Computed values

According to PBEsol ΔSCF on r²SCAN+rVV10 geometries, a surface Ir atom (bonded to 9 Ir, and to C of the adsorbate; 0.1 Å above the adsorbate-free surface's top heavy atom; one of 3 alike) beside intact adsorbed dicobalt hexacarbonyl tert-butylacetylene on pristine Ir(111) (coverage 0.63 per nm²) (remark: its lab check passed, but had no case like this; partly dissociated, with a bond stretched by over 18%; at best metastable, as a reacted form is lower) has an Ir 4f7/2 binding energy (referenced to the Fermi level, calibrated to one measured line) of 60.74 eV and a ΔEB(Ir 4f7/2) relative to the substrate line of -0.07 eV.